First-principles data

compound & system & theory & remark & result \\
\hline
hydrogen-passivated silicon (111) surface outside the reaction site & reaction SiH4(g) → SiH3* + H* (dissociative adsorption) at two neighbouring top atoms (bare Si and bare Si), surface cell area 1.15 nm² & RPBE//r2SCAN+rVV10 & r2SCAN+rVV10 missed its lab check on barriers & barrier height referenced to the adsorbed state 0.08 eV; apparent activation energy (TS relative to the separated reactants) 0.19 eV; reverse activation energy 2.24 eV; energetic span of the reaction path (largest rise from any state to a later one) 0.19 eV \\
methylated a-SiO2 representing SiOCH, with surface densities of 2.8 nm⁻² for Si-CH3 and 1.4 nm⁻² for OH & reaction O-H* + Hf(MeCp)2Me(OMe) → O-Hf(MeCp)2(OMe)* + CH4 (Hf(MeCp)2Me(OMe) = methoxo(methyl)bis(methylcyclopentadienyl)hafnium), 1.45 nm² surface unit cell & HSE06-D3(BJ)//r2SCAN+rVV10 & r2SCAN+rVV10 missed its lab check on barriers; one patch of a glass that a learned potential made; the slab may have a lower form & surface reaction barrier starting from the adsorbed state 0.92 eV; apparent barrier (transition state vs. separated reactants) -0.28 eV \\